DFT results

| Formula | Space group | Case | Functional | Remark | Result |
|---|---|---|---|---|---|
| wurtzite GaN | P63mc | P on N's site next to a vacancy of N, in its lowest form at each charge | r²SCAN | not checked against measurements | defect relaxation volume in charge state +1 at E$_{F}$ = E$_{VBM}$ 13.3 Å³; relaxation volume for q = +1, E$_{F}$ at the CBM 19.0 Å³; ∂E^f/∂ε$_{biax}$, (001) plane, tensile ε > 0, q = +1, E$_{F}$ = VBM -230 meV/%; strain derivative of the defect formation energy for uniaxial stress along [100] (tensile strain positive), charge state +1, E$_{F}$ at the VBM, minimum over defect orientations -107 meV/%; max. dE_f/dε over orientations (uniaxial stress ∥ [100], tensile ε > 0, q = +1, E$_{F}$ = E$_{VBM}$) -43 meV/% |
| HfO$_{2}$ with an amorphous structure | - | one Kr atom, at one cell's lowest site, centred 0.35 Å from the nearest atom of the undisturbed glass, closest contact Kr to O 2.79 Å | r²SCAN+rVV10 | not checked against measurements; a learned potential made the glass; bonds of the glass change | dissolution energy (referenced to the free gas, negative if favorable) 2.59 eV; solution-energy zero-point correction ΔE$_{ZPE}$ 0.02 eV |
| Ru(0001) with no preadsorbed species | - | gain peak (mostly the umbrella of CH3 bonded to N) in the infrared difference spectrum (after less before, reacting groups only, field normal to the surface, 20 cm-1 line width) of the step Hf(NMe2)4 → Hf(NMe2)3* + NMe2*, 1.0 nm² cell | r²SCAN+rVV10 | such values missed their lab check in r2SCAN+rVV10; the product may have lower forms | wave number (harmonic) 1448 cm^-1 |
| the aqueous equilibrium [In(H2O)6]³⁺ + C6H5O7³⁻ ⇌ [In(C6H5O7)(H2O)3] + 3 H2O | - | ligand, in any protonation state: citrate | LC-ωPBE-D3(BJ)/SMD//B3LYP-D4 with no outer waters | the same calculation in ωB97M-V/SMD missed its lab check; the method's mean absolute error on like measurements is 8.8 log units | log10 K$_{assoc}$ at T = 25 °C 31.5 |
| amorphous SiO$_{2}$ surface bearing 4.1 OH groups per nm² | - | reaction O-H* + MoO2Cl2 → O-MoO2Cl* + HCl at a full inhibitor layer of (3-aminopropyl)triethoxysilane (bound by APTES + H* → SiC7H18NO2* + C2H6O; 1.4 per nm²), less one molecule per cell,, 1.45 nm² cell, gas at 10 Pa | transition-state theory on rev-vdW-DF2//r²SCAN+rVV10 | not checked against measurements; one patch of a glass that a learned potential made; the slab has a lower form; with estimated vibrations | log10 of net reaction events per site per second at 250 °C, disregarding competing reactions -3.4; log10 of net reaction events per site per second at 400 °C, disregarding competing reactions -2.8; log10 of net reaction events per site per second at 550 °C, disregarding competing reactions -2.4 |
| one Pd atom on free-standing monolayer 1T-PtSe2 with one Pt vacancy | - | where it lands from above | r²SCAN+rVV10 | - | net Bader charge of Pd 0.13 e; Hirshfeld moment on Pd 0.00 Bohr magnetons; total spin moment M$_{tot}$ 0 Bohr magnetons; shortest Pd-Se distance 2.42 angstrom |
| the gas-phase reaction MoO2Br2 + SiCl(OSiH3)3 → MoO2BrCl + SiBr(OSiH3)3 | - | second reactant: a molecular model of a chloride; surface modeled: silica | transition-state theory with Eckart tunneling on ωB97M-V//ωB97X-D3(BJ) | not checked against measurements | log10 of the bimolecular rate constant in cm³/(molecule·s) at 100 °C (high-pressure limit) -33.6; log10 of the bimolecular rate constant in cm³/(molecule·s) at 200 °C (high-pressure limit) -30.2; log10 of the bimolecular rate constant in cm³/(molecule·s) at 300 °C (high-pressure limit) -28.0; log10 of the bimolecular rate constant in cm³/(molecule·s) at 400 °C (high-pressure limit) -26.3 |
| 4H-silicon carbide | - | substitutional Mn impurity at the Si site ($\mathrm{Mn_{Si}}$), on the 2a site with 4 C neighbours at a mean 1.88 Å | DD-RSH-CAM | - | shortest Mn–C bond length, q = -2 2.09 angstrom; magnitude of the Mn displacement from its lattice site for defect charge -2 0.01 angstrom |
| wet-etch step in which HF in water breaks the Si-H bond of Si(OH)$_{2}$F-H | - | 3 further explicit waters, etchant at 1 mol/L, associative path | LC-ωPBE-D3(BJ)/SMD//B3LYP-D4 | this method missed its lab check; the change with temperature is unreliable | log10 of the per-bond transition state theory rate in s⁻¹ at 80 °C in 1 M etchant 0.3 |
| beta-Si3N4 | P63/m | Si on N's site next to a vacancy of N, charge -3, spin 1/2, on the N site with 3 Si at a mean 1.74 Å and the N site with 3 Si at a mean 1.74 Å, about C1 symmetry, nucleus: Si with 3 N at 1.75 to 1.80 Å and 1 Si at 2.18 Å, 5.21 Å from the atom with the most spin | PBEsol on HSE06 geometries | the isotropic part lacks core polarization | ²⁹Si a$_{iso}$ -53.6 MHz; axial component b of the ²⁹Si hyperfine tensor (A∥ = a + 2b) -2.54 MHz |
| OH on Pt(111) | - | 1.29 nm² cell | rev-vdW-DF2 | - | work function at a coverage of 17.1 per nm² 6.36 eV; Bader net charge per adsorbed species (mean) at 17.1/nm² -0.31 e |
| rhombohedral ordered PbZr$_{0.5}$Ti$_{0.5}$O$_{3}$ | R3m, No. 160 | substitutional Si impurity at the Pb site ($\mathrm{Si_{Pb}}$), on the 3a site with 9 O neighbours at a mean 2.77 Å | DD-RSH-CAM | - | shortest Si–O bond length, q = +2 1.60 angstrom; magnitude of the Si displacement from its lattice site for defect charge +2 1.14 angstrom; shortest Si–O bond length, q = 0 1.75 angstrom; magnitude of the Si displacement from its lattice site for defect charge 0 0.71 angstrom |
| reaction MoO2F2(g) + 2 NH3(g) → Mo(s) + N2(g) + 2 H2O(g) + 2 HF(g) | - | - | r²SCAN+rVV10//rev-vdW-DF2 | this method missed its lab check, putting depositions too far uphill | reaction energy without zero-point or thermal corrections 2.22 eV; ΔG at 200 °C with each gas at 1 bar 0.86 eV; ΔG at 300 °C with each gas at 1 bar 0.60 eV; ΔG at 400 °C with each gas at 1 bar 0.33 eV |
| reaction Nb(CH3O)5(g) + 2 SiH3N(CH3)2(g) → NbSi2(s) + 2 CH3NCH2(g) + 5 CO(g) + 23/2 H2(g) | - | - | rev-vdW-DF2 | this method missed its lab check, putting depositions too far uphill | reaction energy without zero-point or thermal corrections 12.17 eV; ΔG at 200 °C with each gas at 1 bar 0.43 eV; ΔG at 300 °C with each gas at 1 bar -1.53 eV; ΔG at 400 °C with each gas at 1 bar -3.51 eV |
| the gas-phase reaction TaF4(OtBu) → TaF3(OtBu) + F | - | - | r²SCAN-D4//PBE0-D3(BJ) | - | BDE_298 591.2 kJ/mol |
| aqueous conversion of [Co(C2H3N4)(H2O)5]⁺ (octahedral, quartet, ligand bound by 1 ring N) to [Co(C2H4N4)(OH)(H2O)3]⁺ (square pyramidal, quartet, ligand bound by 1 ring N, protonated at ring N) | - | balanced by liquid water; ligand, in any protonation state: 3-amino-1,2,4-triazole | r²SCAN-D4/SMD//B3LYP-D4 with no outer waters | not checked against measurements | standard Gibbs energy change at 25 °C 2.9 kJ/mol |